Gd4Mo4O11 [Pbam] by DFT (r2SCAN) → formation energy -2.89 eV/atom
laitakarite (Bi4Se2S), (0001) slab by r2SCAN+D4 → surface energy 0.17 J/m2
K2NiF4-type Ba2ZrO4 by a fit to the RPA's screening (on r2SCAN's bands) → inverse range of the screening 1.38 Å⁻¹
Ba6AgO2 [C2/c], (110) surface by DFT (r2SCAN) → work function 2.20 eV